orthorhombic TmVO3 (Pnma) by r2SCAN meta-GGA -> Neel temperature without 4f moments 75 K, mean field temperature without 4f moments 106 K, Curie Weiss temperature without 4f moments -112 K, magnon bandwidth 32 meV, slowest magnon speed 8.0 km/s
tetragonal PrCoSi (P4/nmm) by r2SCAN meta-GGA (remark: With all its spins parallel, the crystal lies 9.2 meV per spin above this order in r2SCAN, which is far less than in the model. So its spins don't follow the model, and none of these values can be relied on) -> Neel temperature without 4f moments 50 K, mean field temperature without 4f moments 80 K, Curie Weiss temperature without 4f moments -94 K, magnon bandwidth 453 meV, fastest magnon speed 120 km/s, slowest magnon speed 48 km/s